Computed values

compound & system & method & shortest bond from adsorbate C to surface Mo [Å] & shortest bond from adsorbate O to surface Mo [Å] & C-H bond length within the adsorbate [Å] & C-O bond length within the adsorbate [Å] \\
\hline
HCO adsorbed on the Mo(110) surface precovered with 12.5 × 10^14 CO/cm² & lateral cell area: 1.12 nm² & rev-vdW-DF2 & 2.19 & 2.03 & 1.10 & 1.42 \\